DFT results

Pb₃Se₂Sn₂Te₃ [R3̄m] / r2SCAN / enthalpy of formation: -0.47 eV per atom
AsBiPbSe₅ [P1̄] / PBEsol / B0: 29 GPa
Ge₅Mg₂O₈Zn [P4mm], with the lattice vectors of Mg₂Sn₅ZnO₈ / HSE06 / computed minimum direct energy gap: 2.224 eV
BrO₄Sc₃ [P4/mmm] / MACE-MPA-0 (machine-learned potential) (remark: without LO-TO splitting) / top zone-centre optical mode: 578 cm^-1
AlMn₃V₂ [Cmmm] / r2SCAN (remark: doubtful) / average volume per atom: 13.7 Å³ per atom
MgAg2SiS2Se2 [C2] / PBEsol / average volume per atom: 22.7 Å³ per atom
K2BiRuO6 [Fm-3m], on the lattice of K2NbRuO6 / r2SCAN / near-Fermi-level density of states (DOS, window half-width ≈ 0.2 eV): 0.208 states/eV per atom / spin polarization near EF: 87.90 % / G_VRH: 116.2 GPa / VRH-averaged elastic modulus E: 290.8 GPa / second-order elastic constant C11: 451.2 GPa / second-order elastic constant C12: 66.78 GPa
MnPb₃Ru₄ [I4/mmm], biaxial ε∥ = +1.6%, (001) plane / r2SCAN / average volume per atom: 17.3 Å³ per atom